Simulation summary

According to DFT (PBEsol), Se₄TaV (P6̄m2, No. 187) has an electronic DOS in a window of about ±0.2 eV centered on the Fermi energy of 0.629 states/eV per atom, a spin polarization near the Fermi level of -21.46 % and a maximum site-projected spin moment of 1.080 Bohr magnetons.
At the optB88-vdW level, rocksalt CNb (Fm3̄m, No. 225) shows an electronic DOS in a window of about ±0.2 eV centered on the Fermi energy of 0.377 states/eV per atom and an average electron speed at the Fermi level of 7.861 10⁵ m/s.
At the DFT (PBEsol) level, O₄RhSr₂ (I4/mmm, No. 139) (P = 15 GPa) shows an electronic DOS in a window of about ±0.2 eV centered on the Fermi energy of 0.553 states/eV per atom, a spin polarization near the Fermi level of -4.16 % and a maximum site-projected spin moment of 0.119 Bohr magnetons.
According to r2SCAN meta-GGA, a sheet of WNbSTe3 has an electronic DOS in a window of about ±0.2 eV centered on the Fermi energy of 0.399 states/eV per atom.